SrZn2F6 (P-31m), -1% uniaxial strain along [1-100] / r²SCAN / ε(0): 7.4
In$_{2}$BiSbS$_{2}$ (Cm), -2% uniaxial strain along [010] / r2SCAN+D3(BJ) / atomic volume: 29.6 Å3/atom
BeMg$_{3}$S$_{2}$Se$_{2}$ (R3m) / r²SCAN / lowest optical phonon frequency at Γ (imaginary shown as negative): 45.93 cm^-1 / direction-averaged optical dielectric constant: 4.311 / n$_{∞}$ (orientational average): 2.076 / birefringence (n$_{e}$ − n$_{o}$): -0.029
AgSbSn$_{2}$ (P4/mmm) / PET-OMat-S (machine-learned potential) / ΔE$_{f}$: 0.10 eV atom⁻¹